Computed values

ordered InAlSe1.5Te1.5 (space group Pm, no. 6), 2D sheet, N = 2 layers by PBE+D3(BJ) => cleaving energy 0.33 J m⁻²
BiSbSeTe2 (space group R3m, no. 160), 2D sheet, N = 2 layers by PET-OMat-S+D3(BJ) (machine-learned potential) => cleaving energy 0.40 J m⁻²
HgPSe3 (space group C2/c), sheet, 2 layers by PBE+D3(BJ) => cleaving energy 0.36 J m⁻²
ordered In0.5Ga0.5Se0.5Te0.5 (space group P3m1, no. 156), 2D sheet, N = 2 layers by LDA => cleaving energy 0.16 J m⁻²
lead(II) oxide (PbO) (space group P4/nmm, no. 129), 2D sheet, 1 monolayer by r2SCAN+rVV10 => cleaving energy 0.36 J m⁻²
BiSbSTe2 (space group R3m, no. 160), 2D sheet, N = 3 layers by PBE+D3(BJ) => cleaving energy 0.57 J m⁻²
2H-tungsten disulfide, 2D sheet, 1 monolayer by r2SCAN+rVV10 => cleaving energy 0.37 J m⁻²
Zn2NCl (space group R3m), sheet, 3 layers by PBE+D3(BJ) => cleaving energy 0.37 J m⁻²
MnBi2Te4 (space group R-3m), sheet, 2 layers by PBE+D3(BJ) => cleaving energy 0.45 J m⁻²
graphite (carbon) (space group P63/mmc, no. 194), 2D sheet, N = 2 layers by LDA (remark: doubtful: differences from other cells or methods may come from unequal k-meshes, smearings or other settings) => cleaving energy 0.18 J m⁻²
boron nitride (BN) (space group P-6m2, no. 187), 2D sheet, N = 5 layers by rev-vdW-DF2 => cleaving energy 0.38 J m⁻²
orpiment (arsenic trisulfide) (space group P21/c, no. 14), 2D sheet, 1 monolayer by r2SCAN+D3(BJ) => cleaving energy 0.29 J m⁻²
ordered Zr0.5Ti0.5SnSe4 (space group P2/m, no. 10), 2D sheet, 1 monolayer by PBE+D3(BJ) => cleaving energy 0.40 J m⁻²
MoSeTe (space group Pm, no. 6), 2D sheet, N = 2 layers by PET-OMAD-S+D3(BJ) (machine-learned potential) => cleaving energy 0.90 J m⁻²
ordered W0.5Mo0.5Te2 (space group Pmn21, no. 31), 2D sheet, 1 monolayer by PBE+D3(BJ) => cleaving energy 0.58 J m⁻²
Bi2TeSe2 (space group C2/m, no. 12), 2D sheet, N = 2 layers by PBE+D4 => cleaving energy 0.42 J m⁻²
ordered InSe0.5S0.5 (space group R3m, no. 160), 2D sheet, N = 2 layers by rVV10 => cleaving energy 0.33 J m⁻²
CdI2-type hafnium disulfide, 2D sheet, 1 monolayer by PET-OMAD-S+D3(BJ) (machine-learned potential) => cleaving energy 0.65 J m⁻²
MoReS4 (space group Pm, no. 6), 2D sheet, N = 2 layers by PBE+D3(BJ) => cleaving energy 0.60 J m⁻²
ordered Sb2S1.5Se1.5 (space group Pm, no. 6), 2D sheet, N = 2 layers by PET-MAD-S 1.6+D3(BJ) (machine-learned potential) => cleaving energy 0.41 J m⁻²
HfSeTe (space group P3m1, no. 156), 2D sheet, N = 2 layers by PBE+D3(BJ) => cleaving energy 0.48 J m⁻²
3R-molybdenum diselenide, 2D sheet, 1 monolayer by LDA => cleaving energy 0.24 J m⁻²
CoPI (space group Pca21, no. 29), 2D sheet, N = 2 layers by rev-vdW-DF2 (remark: doubtful: the cells may differ in a second way, such as a distortion that only some of them made, so their differences needn't come from the stated change) => cleaving energy -0.36 J m⁻²
Bi2Sb2Te5Se (space group Cm), sheet, 1 layer by PET-MAD-S 1.6+D3(BJ) (machine-learned potential) => cleaving energy 0.35 J m⁻²